Computed values

Compound; Space group; Case; Functional; Remark; Result; expt.
cubic ruthenium silicide RuSi2; Fm-3m; -; DFT (PBEsol); -; "density of states within about 0.2 eV of the Fermi level 0.734 states/eV per atom; mean Fermi velocity 5.721 10⁵ m/s"; -
RuNiSi4; R-3m; -; DFT (LDA); -; density of states within about 0.2 eV of the Fermi level 0.351 states/eV per atom; -
orthorhombic titanium vanadium silicide TiVSi4; F222; -; DFT (PBEsol); -; density of states within about 0.2 eV of the Fermi level 0.326 states/eV per atom; -
orthorhombic Au3Ag3Sn2 intermetallic; Pmm2; -; DFT (PBEsol); -; density of states within about 0.2 eV of the Fermi level 0.309 states/eV per atom; -
rutile NbO2; -; -; DFT (r2SCAN); -; density of states within about 0.2 eV of the Fermi level 0.469 states/eV per atom; -
W2MoGeSi5; Cm; -; DFT (LDA); -; density of states within about 0.2 eV of the Fermi level 0.099 states/eV per atom; -
L11 PtCo; -; -; DFT (PBEsol); -; "density of states within about 0.2 eV of the Fermi level 1.030 states/eV per atom; mean Fermi velocity 4.026 10⁵ m/s; spin polarisation near the Fermi level -64.71 %; largest spin moment on one atom 1.853 μB"; PtCo (CuAuI type, P4/mmm): ordered moment 1.6 μB (for Co, ordered)
hexagonal MoWP2Cl2; P-6m2; on the lattice of MoWP2Br2; PBE+D3(BJ); -; density of states within about 0.2 eV of the Fermi level 0.977 states/eV per atom; -
tetragonal Mn3Ni3Sn2 intermetallic; P4mm; -; LDA (VWN); -; "density of states within about 0.2 eV of the Fermi level 0.775 states/eV per atom; spin polarisation near the Fermi level -2.46 %; largest spin moment on one atom 2.643 μB"; -
monoclinic Hf4PtZn intermetallic; C2/m; -; WC; -; density of states within about 0.2 eV of the Fermi level 0.637 states/eV per atom; -
trigonal SbBP2; P-3m1; on the lattice of AlBP2; DFT (LDA); -; density of states within about 0.2 eV of the Fermi level 0.312 states/eV per atom; -
orthorhombic zirconium titanium tantalum silicide ZrTiTa2Si2; Amm2; at 12 GPa; DFT (r2SCAN); -; density of states within about 0.2 eV of the Fermi level 0.698 states/eV per atom; -
CuSnO2; Imma; +1% biaxial strain in the (100) plane; DFT (PBEsol); -; "density of states within about 0.2 eV of the Fermi level 0.458 states/eV per atom; spin polarisation near the Fermi level 10.34 %; largest spin moment on one atom 0.189 μB; energy relative to the unstrained cell 0.773 meV/atom; mean in-plane stress, positive in tension 1.007 GPa"; -
cubic Laves phase LaAl2; Fd-3m; at 6 GPa; DFT (LDA); -; density of states within about 0.2 eV of the Fermi level 0.600 states/eV per atom; -
orthorhombic Si2GeSn; Pmma; -; revPBE; -; density of states within about 0.2 eV of the Fermi level 0.106 states/eV per atom; -
TiTe2; -; sheet; PBE+SOC; -; "density of states within about 0.2 eV of the Fermi level 0.481 states/eV per atom; mean in-plane Young's modulus of the sheet 43.07 N/m"; -
rhombohedral Ag3Cu3Sn2 intermetallic; R3m; -; revTPSS; -; density of states within about 0.2 eV of the Fermi level 0.239 states/eV per atom; -
cubic ZrIr4Zn intermetallic; F-43m; -; DFT (PBE); -; density of states within about 0.2 eV of the Fermi level 0.782 states/eV per atom; -
rhombohedral molybdenum nickel silicide MoNiSi4; R-3m; at 2.5 GPa; DFT (PBE); doubtful; density of states within about 0.2 eV of the Fermi level 0.272 states/eV per atom; -
B2 SiRu; -; on the lattice of AlRu; rev-vdW-DF2; doubtful; density of states within about 0.2 eV of the Fermi level 0.131 states/eV per atom; -
monoclinic Hf2WS3Te3; Cm; -; DFT (LDA); -; density of states within about 0.2 eV of the Fermi level 0.553 states/eV per atom; -
cubic gold germanide Au3Ge; Fm-3m; -; TPSS; -; "density of states within about 0.2 eV of the Fermi level 0.194 states/eV per atom; mean Fermi velocity 11.39 10⁵ m/s"; -
tetragonal NbRu intermetallic; P4/mmm; -; DFT (PBEsol); -; "density of states within about 0.2 eV of the Fermi level 1.168 states/eV per atom; mean Fermi velocity 4.659 10⁵ m/s; shear modulus (Hill average) 61.43 GPa; Young's modulus (Hill average) 170.7 GPa; elastic constant C11 347.8 GPa; elastic constant C12 216.6 GPa"; -
tetragonal MnHg intermetallic; P4/mmm; on the lattice of PdHg; DFT (r2SCAN); -; "density of states within about 0.2 eV of the Fermi level 0.439 states/eV per atom; mean Fermi velocity 8.171 10⁵ m/s; spin polarisation near the Fermi level -37.97 %; shear modulus (Hill average) 33.58 GPa; Young's modulus (Hill average) 90.81 GPa; elastic constant C11 146.9 GPa"; -
Sn2CGe; R3m; -; DFT (PBEsol); -; density of states within about 0.2 eV of the Fermi level 0.164 states/eV per atom; -
monoclinic ZrTa2Ge2Si4; C2; -; DFT (r2SCAN); -; density of states within about 0.2 eV of the Fermi level 0.216 states/eV per atom; -
C15 ThRu2; -; -1% biaxial strain in the (001) plane; DFT (r2SCAN); doubtful: the average over energy may be far from the value at the Fermi level itself, and can even change the other way; density of states within about 0.2 eV of the Fermi level 1.172 states/eV per atom; -
Ta3V; P2/m; +0.8% biaxial strain in the (001) plane; DFT (PBEsol); -; "density of states within about 0.2 eV of the Fermi level 1.468 states/eV per atom; energy relative to the unstrained cell 1.766 meV/atom; mean in-plane stress, positive in tension 1.951 GPa"; -
CoPtNi; P3m1; -; DFT (r2SCAN); -; "density of states within about 0.2 eV of the Fermi level 0.974 states/eV per atom; mean Fermi velocity 3.811 10⁵ m/s; spin polarisation near the Fermi level -68.88 %; largest spin moment on one atom 2.006 μB"; -
cubic In2Cu intermetallic; Fm-3m; -; DFT (LDA); -; "density of states within about 0.2 eV of the Fermi level 0.322 states/eV per atom; mean Fermi velocity 12.93 10⁵ m/s"; -
Ni2Cu3Al3; C2/m; -1.5% biaxial strain in the (010) plane; DFT (LDA); -; "density of states within about 0.2 eV of the Fermi level 0.325 states/eV per atom; energy relative to the unstrained cell 4.616 meV/atom; mean in-plane stress, positive in tension -4.328 GPa"; -
monoclinic Ir3Co2Al5 intermetallic; C2/m; -; DFT (PBEsol); -; "density of states within about 0.2 eV of the Fermi level 0.401 states/eV per atom; largest spin moment on one atom 0.000 μB"; -